| Compound | Space group | Case | Method | Remark | Result |
|---|---|---|---|---|---|
| Al2NP | Cm | -3% uniaxial strain along [100] | hybrid DFT (HSE06) | - | theoretical minimum direct energy gap 1.013 eV |
| PtRhCuAl$_3$ | I4/mmm | - | DFT (r2SCAN) | doubtful: the cell and its end members may not have kept one structure | ΔE$_{mix}$ vs. P4/mmm Rh$_2$CuAl$_3$ and P4/mmm Pt$_2$CuAl$_3$ 8.857 meV/atom |
| ordered GaSb$_{0.75}$P$_{0.25}$ | P$\bar{4}$3m | under uniaxial strain of -3% in the [111] direction | HISS | - | theoretical minimum direct energy gap 1.063 eV; strain energy per atom 9.543 meV/atom; applied uniaxial stress (σ > 0 for tension) -3.917 GPa |
| ordered Ba$_{0.25}$Sr$_{0.75}$Te | P4/mmm | - | rev-vdW-DF2 | without LO-TO splitting | maximum zone-center phonon frequency (no LO-TO splitting) 135 cm-1 |
| Hf$_3$GeO$_8$ | Pmmm | - | GW (G0W0@r2SCAN) | - | theoretical minimum direct energy gap 3.545 eV |
| Cu7Si | Fm-3m | - | MACE-MPA-0 (machine-learned potential) | without LO-TO splitting | maximum zone-center phonon frequency (no LO-TO splitting) 266 cm-1 |
| TiSiC$_2$ | R3m | under uniaxial strain of +1% in the [0001] direction | DFT (r2SCAN) | - | volume 11.8 A^3/atom |
| Ag$_2$ZnCl$_4$ | I$\bar{4}$2m | - | HISS+SOC | - | bulk modulus B$_0$ 14 GPa |